At the SG4 level, Bi substituting for Al in purple gold (AuAl2) (1 in 32) shows a density of states within about 0.4 eV of the Fermi energy of 0.314 states/eV per atom.
According to LDA, the neutral point defect Cᵢ in Al₅Ni₂Ti in I4/mmm, No. 139 (32-atom cell) has a density of states within about 0.4 eV of the Fermi energy of 0.320 states/eV per atom.
At the HSE level, the point defect Zr_Sc (next to 9 Ag and 1 Au) in Ag₃AuSc₂ in P4mm, No. 99 (1 in 8) shows a density of states within about 0.4 eV of the Fermi energy of 0.300 states/eV per atom.
At the r2SCAN+D4+SOC level, the neutral point defect V_Ag in Cu₇Ag₂ in P3̄1m, No. 162 (27-atom cell) shows a density of states within about 0.4 eV of the Fermi energy of 0.281 states/eV per atom.
According to r2SCAN+D3(BJ)-ATM, the point defect Cl_S in Ti₃S in Cmcm, No. 63 (1 in 6) has a density of states within about 0.4 eV of the Fermi energy of 0.738 states/eV per atom.
At the r²SCAN level, the neutral point defect Ca_Sr in IrLaCa₂Sr in P4/mmm, No. 123 (30-atom cell) shows a density of states within about 0.4 eV of the Fermi energy of 0.695 states/eV per atom.
According to LDA, the point defect Cl_Te (site 3 of 6) in MoWSTe₃ in Pm, No. 6 (1 in 12) has a density of states within about 0.4 eV of the Fermi energy of 0.347 states/eV per atom.
According to LAK, Ir₂Ba in P4₃32, No. 212 has a density of states within about 0.4 eV of the Fermi energy of 0.581 states/eV per atom.
At the HSE level, As substituting for Ge (4-fold site) in Ca2CuZn4Ge3 in C222 (1 in 9) shows a density of states within about 0.4 eV of the Fermi energy of 0.219 states/eV per atom.
According to r²SCAN, a neutral C interstitial in CuIn4 in C2/m (30-atom cell) has a density of states within about 0.4 eV of the Fermi energy of 0.358 states/eV per atom.
According to GGA-PBEsol, the point defect Al_Ni (site 1 of 2) in Ni₃GeS₄ in I4̄2m, No. 121 (1 in 12) has a density of states within about 0.4 eV of the Fermi energy of 0.692 states/eV per atom.
According to r2SCAN+SOC, ScY₅Sb₆ in C2/m, No. 12 has a density of states within about 0.4 eV of the Fermi energy of 0.126 states/eV per atom.
At the r²SCAN level, a neutral Cu vacancy (site 1 of 3) in Y2AuCu4Ga3 in P-4m2 (30-atom cell) shows a density of states within about 0.4 eV of the Fermi energy of 0.516 states/eV per atom.
According to AM05, Cu₂MgSrSi₂ in C2/m, No. 12 has a density of states within about 0.4 eV of the Fermi energy of 0.390 states/eV per atom.
At the BEEF-vdW level, the point defect Hf_Ta in RhV₃Ta₂ in P6₃/mmc, No. 194 (1 in 12) shows a density of states within about 0.4 eV of the Fermi energy of 0.995 states/eV per atom.
According to SCAN, LaRhGa4Si2 in P4/mmm has a density of states within about 0.4 eV of the Fermi energy of 0.340 states/eV per atom.
According to r²SCAN, the neutral point defect Mo_Co (site 2 of 2) in Co₃Ru₄Mo in Cmm2, No. 35 (32-atom cell) has a density of states within about 0.4 eV of the Fermi energy of 0.938 states/eV per atom, a spin polarization P close to the Fermi level of -8.36 % and a highest spin moment of any atom of 1.502 Bohr magnetons.
According to r²SCAN, a neutral Ge vacancy in CaZnGe in P63/mmc (24-atom cell) has a density of states within about 0.4 eV of the Fermi energy of 0.324 states/eV per atom.
At the HSE level, the neutral point defect Yᵢ in ZrYAs in I4/mmm, No. 139 (30-atom cell) shows a density of states within about 0.4 eV of the Fermi energy of 0.578 states/eV per atom.
At the LDA level, the neutral point defect V_B in Cr₅B₂Ge in I4/mcm, No. 140 (32-atom cell) shows a density of states within about 0.4 eV of the Fermi energy of 1.039 states/eV per atom.
According to optPBE-vdW, Ru₄NbTa₃ in I4/mmm, No. 139 has a density of states within about 0.4 eV of the Fermi energy of 1.050 states/eV per atom.
According to HSE, Fe substituting for V in D022 VPd3 in I4/mmm (1 in 8) (remark: doubtful: the cell isn't fully relaxed) has a density of states within about 0.4 eV of the Fermi energy of 0.462 states/eV per atom, a spin polarization P close to the Fermi level of -3.08 %, a net spin magnetisation per cell of 21.53 Bohr magnetons and a highest spin moment of any atom of 3.834 Bohr magnetons.
According to HSE, the point defect Si_Pt in L12 Pt₃Ti (1 in 24) (remark: doubtful) has a density of states within about 0.4 eV of the Fermi energy of 0.575 states/eV per atom.
At the GGA-PBEsol level, Fe5Mn2Ni5 in C2/m (remark: doubtful) shows a density of states within about 0.4 eV of the Fermi energy of 1.246 states/eV per atom, a spin polarization P close to the Fermi level of -13.98 % and a highest spin moment of any atom of 2.435 Bohr magnetons.
At the r2SCAN+SOC level, AgCuNiSn in Ama2 shows a density of states within about 0.4 eV of the Fermi energy of 0.413 states/eV per atom.
At the r²SCAN level, the neutral point defect V_Ge (site 8 of 8) in Sn₇SiGe₈ in Cm, No. 8 (48-atom cell) (remark: doubtful: a label or description may not fit the structure that was computed) shows a density of states within about 0.4 eV of the Fermi energy of 0.148 states/eV per atom.
At the HSE level, Y2PdGa in P21/m shows a density of states within about 0.4 eV of the Fermi energy of 0.518 states/eV per atom.
At the HSE level, the point defect Cd_Ag (next to 7 Ag, 2 Au and 2 Ga) in GaAg₇Au₃ in P3, No. 143 (1 in 21) shows a density of states within about 0.4 eV of the Fermi energy of 0.253 states/eV per atom.
According to vdW-DF3-opt1, the neutral point defect V_W (site 1 of 3) in ReW₃S₂Se₆ in Pm, No. 6 (24-atom cell) has a density of states within about 0.4 eV of the Fermi energy of 0.464 states/eV per atom.
At the r²SCAN level, Ta substituting for Sc in BaSc2S3 in P-3m1 (1 in 8) (remark: doubtful) shows a density of states within about 0.4 eV of the Fermi energy of 0.410 states/eV per atom.
At the WC level, the point defect Zr_Hf in Pd₃Hf in Pm3̄m, No. 221 (1 in 8) (remark: doubtful: the average over energy may be far from the value at the Fermi level itself, and can even change the other way) shows a density of states within about 0.4 eV of the Fermi energy of 0.628 states/eV per atom.
At the LDA level, Sn₃Sc₁₀Sb₃ in P31m, No. 157 shows a density of states within about 0.4 eV of the Fermi energy of 0.875 states/eV per atom.